At the r2SCAN+rVV10 level, a film, in (11-20) orientation, of ScInN2 (≈7-Å-thick layer) shows an ionization potential of 4.74 eV.

According to PBE, zinc tungstate(001) surface (P2/c) (7.5 Å thick layer) has an ionization potential of 7.54 eV.

According to HSE06, Al5P2As3(11-20) surface (R3m) (7.9 Å thick layer) has an ionization potential of 5.96 eV.

As measured, AgCl (Fm-3m) has an ionisation energy of 7.55 eV (UPS). At the PBE level, the (001) surface of rock-salt AgCl (Fm-3m) (11.2 Å film) shows an ionization potential of 5.63 eV.